Calculated properties

Task: estimate the r2SCAN shifted to the HSE06 gap result for Cu₂NiSnSe₄ (space group P1, No. 1).
Answer: refractive index at 589 nm in a direction 40° from the a axis 2.69, refractive index at 24° from [001] at a wavelength of 589 nm 2.84 and index of refraction at 589 nm along a principal axis tilted 37° from b 2.78

Q: What does r2SCAN give for YPd₂In₃ (space group Immm, No. 71)?
A: The electronic DOS at the Fermi energy is 0.49 per eV per atom.